According to r2SCAN+rVV10, the band of the antisymmetric C-H stretch of CH3 bonded to N (the 4th highest in wavenumber of 4 such; 4 modes per cell) at the reacting site after the step Hf(NEtMe)4 → Hf(NEtMe)3* + NEtMe* on bare α-quartz SiO2(0001), closed by siloxane bridges (A$_{cell}$ = 1.4 nm²) (remark: not checked against measurements; the product may have lower forms) has an infrared intensity I$_⊥$ (per cell, field perpendicular to the surface plane) of 54 km/mol. At the PBEsol level, the band of the wag of CH2 bonded to C and N (mixed with the umbrella of CH3 bonded to C; 3 modes per cell) at the reacting site after the step Hf(NEtMe)4 → Hf(NEtMe)3* + NEtMe* on bare buckled-dimer Si(100)-p(2×2) surface (A$_{cell}$ = 1.2 nm²) (remark: not checked against measurements; the product may have lower forms; rough, from few k-points) shows a per-cell infrared absorption intensity summed over x and y in the surface plane of 50 km/mol. According to PBEsol, the band of the symmetric C-H stretch of CH3 bonded to Si (2 modes per cell) at the reacting site after the step N-H* + SiMe3(NMe2) → N-SiMe2(NMe2)* + CH4 on β-Si3N4(0001) with 6.0 NH2 and 6.0 NH per nm² (1.5 nm² cell) (remark: not checked against measurements; the product may have lower forms) has an infrared intensity I$_⊥$ (per cell, field perpendicular to the surface plane) of 5.0 km/mol. At the PBEsol level, the band of the symmetric Si-H stretch of SiH2 bonded to Ge and Si (one mode per cell) at the reacting site after the step Si2H6(g) → Si2H5* + H* (at neighbouring atoms of two dimers in one row (bare Ge and bare Ge)) on bare Ge(001) slab with the (2×1) reconstruction (A$_{cell}$ = 2.6 nm²) (remark: not checked against measurements; the product may have lower forms) shows an infrared intensity I$_⊥$ (per cell, field perpendicular to the surface plane) of 11 km/mol.